At the r2SCAN+rVV10 level, the reaction Hf(NMe2)4 → HfC8H24N4(H)* (in which the surface's O-H bond parts, with what it took from the surface in brackets; Hf(NMe2)4 = tetrakis(dimethylamido)hafnium) at a full inhibitor layer of imidazole (bound by imidazole + OH* → C3H3N2* + H2O; 3.3 per nm²) on amorphous HfO2 with 6.7 OH per nm² (1.19 nm² cell) (remark: not checked against measurements; from a constrained structure, not a true saddle; one patch of a glass that a learned potential made; the true top may be higher) shows an E_TS relative to the separated reactants of -1.16 eV.
According to transition-state theory on rev-vdW-DF2//r2SCAN+rVV10, the reaction CoCp2 → C10H9Co* + H* (by C-H scission; CoCp2 = bis(cyclopentadienyl)cobalt) at a full inhibitor layer of acetic acid (bound by AcOH → C2H3O2* + ½ H2; 7.6 per nm²) on clean Ru(0001) (supercell area 1.57 nm², p_gas = 10 Pa) (remark: not checked against measurements; from a constrained structure, not a true saddle; the final products' energy is unknown; the inhibitors move aside, over an unknown barrier; with estimated vibrations) has a log10(r_net / s⁻¹) per site at 150 °C, competing reactions neglected of -63.2, a log10(r_net / s⁻¹) per site at 250 °C, competing reactions neglected of -51.2 and a log10(r_net / s⁻¹) per site at 350 °C, competing reactions neglected of -43.1.